DFT results

Formula  Space group  Case  Method  Remark  Result
Al(N(CH3)2)F adsorbed on Al/Co-terminated CoAl(110)  -  -  rev-vdW-DF2  -  net Bader charge on the adsorbate 0.22 e; work function change on adsorption (one adsorbate per 0.91 nm²) -0.14 eV; highest harmonic wavenumber of the adsorbate 2978 cm-1
bare (110) face of molybdenum  -  reaction Hf(NMe2)4 → C8H23HfN4* + H* (by C-H scission; Hf(NMe2)4 = tetrakis(dimethylamido)hafnium) at a full inhibitor layer of acetylacetone (enol) (bound by Hacac → C5H7O2* + ½ H2; 3.3 per nm²), less one molecule per cell,, supercell area of 1.54 nm²  r²SCAN+rVV10  not checked against measurements; from a constrained structure, not a true saddle  transition-state energy (relative to the separated reactants) 0.01 eV; activation barrier (from the adsorbed state) 0.84 eV; shift of the transition-state energy by the inhibitor (inhibited less uninhibited surface, each at its best site) 3.26 eV
gas-phase dissociation P(OEt)3⁺ → P(OEt)2⁺ + OEt  -  -  ωB97M-V//ωB97X-D3(BJ)  not checked against measurements; a structure keeps a stray imaginary mode  dissociation energy at 0 K 2.18 eV
amorphous InGaZnO4 of low density (5.53 g/cm³)  -  Ga atom (bonded to 4 O; 3.76 Å from the defect) at interstitial H (charge +1; as a hydroxyl; nearest metals Zn at 2.3 Å, Zn at 2.4 Å, In at 2.5 Å, Ga at 2.7 Å and Ga at 3.4 Å)  LAK on r²SCAN geometries  such values missed their lab check; a learned potential made the glass  quadrupole coupling C_Q of ⁷¹Ga 15.8 MHz
Ge:Sn (Fd-3m, [Sn] = 6.8×10²⁰ cm⁻³, 1.56% of Ge sites)  -  regularly spaced neutral dopants, constrained to the pristine r2SCAN cell, no SO coupling, CBM assigned to the L point  r2SCAN meta-GGA  the same calculation in HSE06 missed its lab check; other states lie between the host-like edges; the band edge that is followed isn't the host's outermost in this method  calculated change in the band gap on doping (between the host-like band edges) -0.002 eV
gas-phase dissociative electron attachment e⁻ + SiMe(OH)3 → SiMe(OH)2⁻ + OH  -  -  ωB97M-V//ωB97X-D3(BJ)  not checked against measurements  thermochemical threshold energy at 0 K 4.71 eV
amorphous In-Ga-Zn oxide (In:Ga:Zn = 1:2:1)  -  O atom (bonded to 2 In and 2 Ga; 3.96 Å from the defect) at interstitial H (charge -1; as a hydroxyl; nearest metals Ga at 2.4 Å, In at 2.5 Å, Ga at 2.8 Å, Ga at 2.9 Å and In at 3.0 Å)  r2SCAN meta-GGA  not checked against measurements; a learned potential made the glass; it may ionize in a larger cell; metals trap two of the electrons, and in HSE06 such forms are almost never as stable as charge +1; includes a lasting rearrangement of the glass; without the cell's charged background, about 0.2 eV higher per unit of positive charge; with the core hole its sign may differ  initial-state O 1s binding-energy shift (relative to its element's mean in the defect-free film) -0.40 eV; initial-state O 1s binding-energy shift (relative to the same atom without the defect) -0.04 eV
clean, 2×1-reconstructed (001) face of silicon  -  band of the symmetric Si-Cl stretch of Cl bonded to Si (mixed with the motion of the slab's own bonds; Si-Si stretch of Si bonded to three Cl and Si; one mode per cell) at the reacting site after the step SiHCl3(g) → SiCl3* + H* (at the two atoms of one dimer (bare Si and bare Si)), simulation cell of 2.4 nm²  r²SCAN+rVV10  the product may have lower forms; less sure, as it couples to atoms that were held  harmonic wavenumber 375 cm-1; harmonic wavenumber with D in place of H 373 cm-1
H adlayer on the Al-terminated Al$_3$Ta(110) surface  -  A = 1.4 nm²  rev-vdW-DF2  not checked against measurements; at best metastable in rev-vdW-DF2; lies above a mixture of thinner and denser layers in rev-vdW-DF2  mean formation energy per adsorbate (21.5 per nm², against H2(g)) -0.02 eV
CuAu-ordered GaAlAs$_2$  P$\bar{4}$m2, tetragonal  Sn$_\text{Ga}$ defect, alloy with an ordered atomic arrangement  HSE06 hybrid DFT  a further charge may be stable; this method missed its lab check  highest stable charge 1 e; lowest stable charge 0.00 e
tetragonal BaAlGeF  P4/nmm, tetragonal  geometry optimized at the r²SCAN level  GGA-PBEsol  -  ballistic conductance per area (across the (001) plane) 0.00634 ×10¹⁵ S/m²; ballistic conductance per area (across the (100) plane) 0.133 ×10¹⁵ S/m²; ballistic conductance per area (across the (110) plane) 0.139 ×10¹⁵ S/m²; ballistic conductance per area (across the (101) plane) 0.122 ×10¹⁵ S/m²; ballistic conductance per area (across the (111) plane) 0.133 ×10¹⁵ S/m²
titanium tin carbide MAX phase  P6$_3$/mmc, hexagonal  (10$\bar{1}$1) surface orientation, in-plane transport direction orthogonal to [$\bar{1}$2$\bar{1}$0], no grain boundaries, purely diffuse surface scattering  r²SCAN + a Boltzmann size-effect model  not checked against measurements; its bulk resistivity comes from a calculation that missed its lab check  thin-film resistivity at 295 K (5 nm thick) 48.8 μΩ cm; thin-film resistivity at 295 K (10 nm thick) 37.7 μΩ cm; thin-film resistivity at 295 K (20 nm thick) 32.1 μΩ cm